DFT results

Within HSE06 + Boltzmann transport with a constant mean free path, cubic AgAuCd2 (space group Fm-3m) (r2SCAN structure) (remark: the same calculation in r2SCAN missed its lab check; the lattice has imaginary phonons at 295 K in one or more functionals) is found to have a 295 K Hall concentration (unsigned, from the mean Hall coefficient) of 10.6 ×10²² cm⁻³ and a Hall mobility μH at 295 K per nanometer of mean free path of 0.613 cm²/(V s).
the gas-phase reaction Pt(CO)4 → Pt(CO)3 + CO was studied in a collision-limit estimate on ωB97M(2)//PBE0-D3(BJ) (remark: not checked against measurements; at the collision or kT/h limit), where its log10 k∞ (s⁻¹), upper bound, 400 °C equals 13.1.
H atom transfer from adsorbed HCO to the Si-terminated NbSi2(10-12) surface, leaving CO* was studied in harmonic transition-state theory on optB88-vdW//rev-vdW-DF2 (remark: the same calculation in rev-vdW-DF2 missed its lab check on barriers; the surface itself rearranges), where its base-10 logarithm of the forward reaction rate constant in s⁻¹ at 200 °C equals 2.9, its base-10 logarithm of the forward reaction rate constant in s⁻¹ at 300 °C equals 4.8, its base-10 logarithm of the forward reaction rate constant in s⁻¹ at 400 °C equals 6.1 and its common logarithm of the rate constant of the back reaction in s⁻¹ per site, at 300 °C and unit coverages equals 0.8.
the gas-phase reaction SiH2(OMe2) → SiH2 + Me2O was studied in a collision-limit estimate on ωB97M-V//PBE0-D3(BJ) (remark: not checked against measurements), where its log10 k∞ (s⁻¹), upper bound, 200 °C equals 7.8, its log10 k∞ (s⁻¹), upper bound, 300 °C equals 9.3 and its log10 k∞ (s⁻¹), upper bound, 400 °C equals 10.4.
Within r2SCAN + T-matrix and Boltzmann transport, an O interstitial defect in GaN (charge -2, no free-carrier scattering, 1e20 defects/cm³, averaged over directions) (remark: this method missed its lab check on dopants that give free carriers; the defect's scattering is probably a little low) is found to have a lattice thermal conductivity at 300 K with defect scattering from force-constant changes only (defect mass neglected) of 99.8 W/m-K.
An O atom (bonded to 1 In and 2 Ga at 1.85 to 2.14 Å) in amorphous phase of In-Ga-Zn-O with 1:2:1 cation stoichiometry (defect-free, quenched sample 2) was studied in LAK on r2SCAN geometries (remark: such values missed their lab check; a learned potential made the glass), where its ¹⁷O C_Q equals 5.05 MHz.
Within r2SCAN+rVV10, the reaction [C5H9O2]* + Ru(tmm)(CO)3 → [C5H9O2]Ru(tmm)(CO)2* + CO (Ru(tmm)(CO)3 = tricarbonyl(trimethylenemethane)ruthenium) at a full inhibitor layer of pivalic acid (bound by tBuCOOH + NH2* → C5H9O2* + NH3; 3.4 per nm²), less one molecule per cell, on a-Si3N4 slab terminated by NH2 (4.3 nm⁻²) and NH (4.3 nm⁻²) (1.16 nm² cell) (remark: one patch of a glass that a learned potential made; the slab has a lower form) is found to have a Bader net atomic charge of the reacting O at the saddle point of -1.24 e, a Bader net atomic charge of the reacting Ru at the saddle point of 0.89 e and a Bader net atomic charge of the reacting C at the saddle point of 1.15 e.
Within harmonic transition-state theory on r2SCAN+rVV10//rev-vdW-DF2, WCl5* + AlH3Cl* → WHCl5* + AlH2Cl* on W(110) (remark: the same calculation in rev-vdW-DF2 missed its lab check on barriers; the barrier may be far too high, as the path may not begin at the reactant's lowest pose; only an estimate, as no saddle converged) is found to have a log10 of the forward rate constant in s⁻¹ at 200 °C, per site at unit coverages of -8.1, a log10 of the forward rate constant in s⁻¹ at 300 °C, per site at unit coverages of -4.5 and a log10 of the forward rate constant in s⁻¹ at 400 °C, per site at unit coverages of -2.0.